{"formula": "KLi2PS4", "sg": "I-42m", "case": "interstitial H", "xc": "the study of a defect in DD-RSH-CAM (on r2SCAN+rVV10's structures)", "acceptor charge transition level (CTL) of the defect above EV in DD-RSH-CAM [eV]": 3.22, "deepest defect level from the nearest band edge (DD-RSH-CAM) [eV]": 1.33, "interstitial H donor level below the CBM (DD-RSH-CAM) [eV]": 1.33}
{"formula": "HgAg2GeTe2Se2", "sg": "C2", "case": "Ag-on-Hg antisite", "xc": "the study of a defect in DD-RSH-CAM (with r2SCAN+rVV10's lattice and size correction)", "acceptor charge transition level (CTL) of the defect above EV in DD-RSH-CAM [eV]": 0.05, "deepest defect level from the nearest band edge (DD-RSH-CAM) [eV]": 0.05}